1. PtCu$_6$Ge (P-6m2, no. 187): SevenNet-l3i5 (machine-learned potential) incompressibility 153 GPa